DFT results

hexagonal Sc₃C₂Br [#194] by r²SCAN shifted to the HSE06 gap => ordinary refractive index at 589 nm 3.16, refractive index nc at 589 nm 3.81
SrBiMnFeO6 [R3] by r²SCAN+U shifted to the HSE06 gap => ordinary refractive index at 589 nm 2.80, refractive index nc at 589 nm 2.79